Calculated properties

compound	space group	system	method	result
tantalum tungsten nitride (TaWN₂)	#25	-	r2SCAN	d_max from W to its first coordination shell 2.212 Å
copper gallium tungsten oxide (CuGaW₂O₈)	#15	(100) biaxial strain, ε = +1%	r2SCAN	d_max from W to its first coordination shell 2.191 Å; out-of-plane strain ε⊥ for the (100) orientation -0.974 %